According to HSE06, F on O's site in amorphous In-Ga-Zn oxide (In:Ga:Zn = 10:1:1) (mean over sites, Fermi level at the conduction band minimum, against ½F2 and ½O2) (remark: a learned potential made the glass; not checked against measurements; some sites trap no further electrons) has a formation energy in charge state +1 of -1.40 eV.
At the r²SCAN+rVV10 level, a loss peak (mostly the bend of OH bonded to Si) in the infrared difference spectrum (after less before, reacting groups only, field normal to the surface, 20 cm-1 line width) of the step O-H* + Si(nPr)(OMe)3 → O-Si(nPr)(OMe)2* + MeOH on amorphous SiO2 surface with 4.1 OH groups per nm² (1.5 nm² cell) (remark: such values missed their lab check in r2SCAN+rVV10; one small patch, and a learned potential made the glass; the product may have lower forms) shows a harmonic vibrational wavenumber ν̃ of 1126 1/cm.
At the r2SCAN level, an O atom (bonded to 2 Ga and 2 Zn; 2.82 Å from the defect) at an O vacancy (charge +2; the missing O was bonded to 1 In and 2 Ga; nearest metals In at 2.0 Å, Ga at 2.6 Å, Ga at 2.7 Å, Zn at 3.1 Å and Zn at 3.3 Å) in amorphous oxide with a metal composition of In:Ga:Zn = 2:1:1 (remark: not checked against measurements; a learned potential made the glass; without the cell's charged background, about 0.2 eV higher per unit of positive charge; with the core hole its sign may differ) shows an initial-state O 1s core-level shift (CLS) from the mean O binding energy in the defect-free film of 0.75 eV and an O 1s BE shift (initial state only, same atom, defective minus pristine) of 0.27 eV.
At the CCSD(T)//PBE0-D3(BJ) level, the gas-phase reaction Al(CH3)ClI → AlI + CH3Cl (remark: not checked against measurements) shows a 298 K enthalpy of reaction of 290.8 kJ/mol.
According to HSE06, rhenium on the germanium site in zinc-blende GeSi has a r_min(Re–Si), charge state q = 0 of 2.36 angstrom, a Re off-site displacement, q = 0 of 0.10 angstrom, a r_min(Re–Si), charge state q = -1 of 2.33 angstrom and a Re off-site displacement, q = -1 of 0.02 angstrom.
According to r2SCAN, an O atom (neighbours Ga at 1.86 Å (which has 4 O), In at 2.04 Å (5 O), In at 2.13 Å (6 O); 3.12 Å from the defect) at an O vacancy holding one H (charge -1; as H on metal; the missing O was bonded to 2 In and 1 Ga; nearest metals In at 1.8 Å, In at 2.2 Å, Ga at 2.9 Å, Ga at 3.2 Å and Ga at 3.2 Å) in amorphous In-Ga oxide (In:Ga = 2:1) (remark: such values missed their lab check; a learned potential made the glass; it may ionize in a larger cell; metals trap two of the electrons, and in HSE06 such forms are almost never as stable as charge +1) has a C_Q(¹⁷O) of 5.38 MHz and an EFG tensor asymmetry of 0.75.
According to r²SCAN-D4//ωB97X-D3(BJ), the gas-phase electron–AlH2(NH2) collision process yielding the AlH(NH2)⁺ fragment ion, a neutral H atom and 2 free electrons (remark: not checked against measurements) has a thermochemical onset at 0 K of 10.49 eV.
At the harmonic transition-state theory on rev-vdW-DF2 level, dissociation of adsorbed CH3CH(O)CH2NC into adsorbed CH2CH(O)CH2NC and an adsorbed H atom on Ni-terminated δ-Ni2Si(100) (axes b < a < c) (remark: this method missed its lab check on barriers) shows a log10(k_1/s⁻¹), forward step, T = 200 °C of 3.7, a log10(k_1/s⁻¹), forward step, T = 300 °C of 5.4, a log10(k_1/s⁻¹), forward step, T = 400 °C of 6.5 and a log10 of the backward rate constant in site⁻¹ s⁻¹ at 300 °C and unit coverages of 9.5.
At the r²SCAN+rVV10 level, a free-standing (0001) film of 9 cation layers cut from layered hexagonal (P63/mmc) AlN (indexed on a 3.3 × 3.3 × 4.1 Å cell, bare) (remark: the same calculation in HSE06 missed its lab check; the k-mesh can miss a band edge) shows an ionisation energy from the bulk band edge (mean of both faces) of 5.04 eV.
According to r²SCAN+rVV10, the reaction C6H6N* + H* → aniline at a full inhibitor layer of aniline (bound by aniline + OH* → C6H6N* + H2O; 2.7 per nm²) on OH-terminated amorphous TiO2 (4.1 OH nm⁻²) (1.46 nm² cell) (remark: one patch of a glass that a learned potential made) has a QTAIM charge of the reacting Ti atom at the transition state of 2.28 e, a QTAIM charge of the reacting O atom at the transition state of -1.23 e, a QTAIM charge of the reacting H atom at the transition state of 0.59 e and a QTAIM charge of the reacting N atom at the transition state of -1.26 e.
At the one-shot HSE06 on r²SCAN+rVV10 orbitals and geometries level, an unsupported (011) nanosheet comprising 8 cationic layers of orthorhombic Pca21-Hf0.5Zr0.5O2 (polar axis c, Hf and Zr in alternate planes, 1×2 cell, with 1 × (OH⁻ added on the positive face and H⁺ added on the negative face) per 75 Å² cell) (remark: this method missed its lab check; sensitive to the arrangement of H; the k-mesh can miss a band edge) shows an IP (bulk VBM, P⁺ surface) of 7.36 eV and an IE from the bulk valence band edge (P⁻ face) of 8.00 eV.
According to transition-state theory on RPBE//r²SCAN+rVV10, the etch step (*Si)GeH(OH)2 + HCl(g) → *SiH + GeHCl(OH)2(g) (HCl breaking the last Ge-Si back bond) on (111)-oriented silicon in which every top surface atom carries one H atom (1.15 nm² cell) (remark: r2SCAN+rVV10 missed its lab check on barriers) has a log10(r/s⁻¹) for barrier crossing per vacant site from the gas at 1 Torr and 25 °C of -25.7, a log10(r/s⁻¹) for barrier crossing per vacant site from the gas at 1 Torr and 250 °C of -13.8 and a log10(r/s⁻¹) for barrier crossing per vacant site from the gas at 1 Torr and 600 °C of -7.3.
At the r²SCAN+rVV10//rev-vdW-DF2 level, the reaction Al(CH3CH(CH2)CH3)2(N(CH3)2)* → Al(CH3CH(CH2)CH3)2* + N(CH3)2* on Al-terminated γ-TiAl(110) (remark: this method puts whole depositions too far uphill; the slab's lower magnetic state isn't used) shows a reaction energy E_rxn, non-interacting separate adsorbates of 0.02 eV.
At the ωB97M-V//PBE0-D3(BJ) level, the gas-phase reaction [Cd(NEtMe)2]2 → 2 Cd(NEtMe)2 (remark: not checked against measurements) shows a dissociation enthalpy (T = 298 K) of 152.5 kJ/mol, a reaction Gibbs free energy at 298 K and 1 bar of 90 kJ/mol, a reaction Gibbs free energy at 500 K and 1 bar of 45 kJ/mol and a reaction Gibbs free energy at 700 K and 1 bar of 2 kJ/mol.
According to HISS, near-interfacial V_O defect with one S atom added, a-SiO2 on a-InGaZnO4 (0.8 Å into the amorphous InGaZnO4 from interface 1) (remark: one site in one model; a metastable level in HSE06; the same calculation in HSE06 missed its lab check) has a thermodynamic charge-state transition energy (+3/+2) measured from the valence band top of amorphous InGaZnO4 of 2.09 eV and a thermodynamic charge-state transition energy (+1/0) measured from the valence band top of amorphous InGaZnO4 of 1.82 eV.
At the ωB97X-D3(BJ) level, gaseous TiBr4⁺ (doublet, cation of: titanium tetrabromide) shows an E_ZPE of 0.113 eV, an ω_min (harmonic) of 53 1/cm and a highest harmonic frequency ω_max of 474 1/cm.